Q: What does transition-state theory on optB88-vdW//r²SCAN+rVV10 give for the reaction [C2H5O]* + Hf(NEtMe)4 → NEtMe* + [C2H5O]Hf(NEtMe)3 (Hf(NEtMe)4 = tetrakis(ethylmethylamido)hafnium) at a full inhibitor layer of ethanol (bound by EtOH + OH* → C2H5O* + H2O; 5.9 per nm²), less one molecule per cell, on amorphous HfO2 with 6.7 OH per nm² (1.19 nm² cell, gas at 10 Pa) (remark: not checked against measurements; crowded by its periodic images; from a constrained structure, not a true saddle; one patch of a glass that a learned potential made; the separated products may be too high; with estimated vibrations)?
A: The common logarithm of the net per-site reaction rate in s⁻¹ at 150 °C, competition from other reactions ignored is -15.5, the common logarithm of the net per-site reaction rate in s⁻¹ at 250 °C, competition from other reactions ignored is -13.4 and the common logarithm of the net per-site reaction rate in s⁻¹ at 350 °C, competition from other reactions ignored is -12.0.